Computed values

[DFT-PBEsol] ordered Hf₀.₂₅Zr₀.₅Ti₀.₂₅O₂ in #38: Γ-point frequency of the computational cell's topmost phonon branch = 707.9 1/cm
[DFT-PBEsol] LiFeVO4 in Cmcm: Γ-point frequency of the computational cell's topmost phonon branch = 809.8 1/cm, maximum site-projected spin moment = 3.296 μB
[LAK] ordered AlAs₀.₅P₀.₅ in #115: Γ-point frequency of the computational cell's topmost phonon branch = 420.8 1/cm, energy of mixing ΔE_mix (reference states: AlP and AlAs, both in space group F4̄3m) = 9.943 meV atom⁻¹
[GFN1-xTB (tight binding)] ordered Si₀.₇₅Ge₀.₂₅ in #115: Γ-point frequency of the computational cell's topmost phonon branch = 435.5 1/cm, mixing energy relative to Ge and Si in the Fd3̄m structure = -72.22 meV atom⁻¹